{"formula": "Ge", "case": "Cu_{Ge} center, at the measured lattice, charge -1, spin 1, about C3v symmetry, nucleus: Ge with 4 Ge at 2.45 to 2.46 Å, 8.0 Å from the atom with the most spin, mean of 6 alike", "xc": "r2SCAN on HSE06 geometries", "remark": "the ground state is unsure; probably depends on the cell's size; sensitive to the k-mesh", "net spin on the atom (in its Voronoi cell) [electrons]": 0.016}
{"formula": "InAlP2 (P-4m2) with Be on 12.5% of the Al sites (1.4×10²¹ cm⁻³)", "case": "ordered alloy, periodic array of neutral dopants, at the undoped r2SCAN lattice, no spin-orbit coupling", "xc": "TASK on r2SCAN geometries", "remark": "not checked against measurements", "band velocity relative to the undoped band's (corrected for the array's band folding, at the Fermi surface)": 1.01, "spectral weight kept by the unfolded band (at the Fermi surface) [%]": 93, "share of the band on Be (at the Fermi surface) [%]": 1.2, "share of the band on the replaced atom before doping (at the Fermi surface) [%]": 0.7}
{"formula": "cubic InAl3P4", "sg": "P-43m, no. 215", "case": "Co_{In} center, ordered phase of the alloy", "xc": "HSE06 hybrid DFT", "remark": "this method missed its lab check on levels", "emission width at 300 K (electron capture at charge 0) [eV]": 0.26}
{"formula": "the reaction HCOOH* → COOH* + H* on Mo(110) precovered with 1.7 (CH3)3CN per nm²", "case": "1.75 nm² cell", "xc": "harmonic transition-state theory on rev-vdW-DF2", "remark": "this method missed its lab check on clean surfaces' barriers", "log10 of the forward rate constant in s⁻¹ (200 °C)": 11.0, "log10 of the forward rate constant in s⁻¹ (300 °C)": 11.5, "log10 of the forward rate constant in s⁻¹ (400 °C)": 11.8, "log10 of the backward rate constant in s⁻¹ (300 °C, per site at unit coverages)": 5.1}
{"formula": "pristine copper (111) surface", "case": "one impact of a neutral 25 eV Ne atom, normal impact, aim point at in-plane distances of 0.71 and 1.90 Å from two outermost-layer Cu atoms, sample at 0 K, depths referenced to the topmost host atom, negative outward", "xc": "r2SCAN molecular dynamics", "remark": "the pseudopotentials make the closest collision's repulsion too low; one trajectory, not a mean", "kinetic energy of the slab (at 0.8 fs) [eV]": 0.00, "kinetic energy of the slab (at 5 fs) [eV]": 0.00, "kinetic energy of the slab (at 9.3 fs) [eV]": 0.00, "kinetic energy of the slab (at 13.6 fs) [eV]": 0.02, "kinetic energy of the slab (at 18.7 fs) [eV]": 2.14, "kinetic energy of the slab (at 19.9 fs) [eV]": 3.69}
{"formula": "an α-In2Se3-type monolayer of GaInSeTe2 (Te-Ga-Se-In-Te from the bottom)", "case": "the polar form is the one with its fourfold metal below, in the reversed form with its fourfold metal above, on the polar form's lattice", "xc": "DFT (PBEsol)", "remark": "not checked against measurements", "valence band maximum relative to the vacuum above [eV]": -4.861, "conduction band minimum relative to the vacuum above [eV]": -4.127}
{"formula": "ZnSe (F-43m) at a substitutional N doping level of 6.9×10²⁰ cm⁻³ (Se-site dopant fraction x = 3.12%)", "case": "periodic neutral impurities, r2SCAN lattice of the undoped host, spin-orbit coupling neglected", "xc": "TASK on r2SCAN geometries", "remark": "the same calculation in HSE06 missed its lab check", "rise of the absorption edge [eV]": 0.074, "optical effective mass of the holes [m_e]": 0.731, "unscreened plasma energy [eV]": 1.14}
{"formula": "HCOOH(a) → HCO(a) + OH(a) on fluorine-precovered iridium (211) at 12.8 F nm⁻²", "case": "slab cell with a surface area of 1.09 nm²", "xc": "rev-vdW-DF2", "remark": "this method missed its lab check on clean surfaces' barriers; the barrier may be too high, as the path starts above the reactants' lowest state; the layer rearranges into a higher form than its reference, and a lower one may exist", "activation barrier from the adsorbed reactant [eV]": 1.81, "energy of the transition state relative to the gas-phase reactant [eV]": 0.66, "energy of the transition state less that on the clean surface, both relative to the gas [eV]": 1.29}